DFT results

Within HSE, the Mg$_\text{Al}$-Y$_\text{Al}$ complex in wurtzite aluminum nitride (charge +1, spin 1, about C1 symmetry, nucleus: Al with 4 N at 1.85 to 1.91 Å, 1.91 Å from the atom with the most spin) (remark: the isotropic part lacks core polarization) is found to have a principal ²⁷Al hyperfine coupling of smallest magnitude of -12.0 MHz, a principal ²⁷Al hyperfine coupling of second-largest magnitude of -14.1 MHz and a principal ²⁷Al hyperfine coupling of largest magnitude of -14.5 MHz.

The Co$_\text{i}$ defect in corundum (alumina) (charge 0, spin 1/2, about C1 symmetry, nucleus: Al with 5 O at 1.83 to 1.99 Å, 2.38 Å from the atom with the most spin) was studied in HSE (remark: this charge is never the stable one; the isotropic part lacks core polarization), where its principal ²⁷Al hyperfine coupling of smallest magnitude equals -33.1 MHz, its principal ²⁷Al hyperfine coupling of second-largest magnitude equals -33.9 MHz and its principal ²⁷Al hyperfine coupling of largest magnitude equals -35.5 MHz.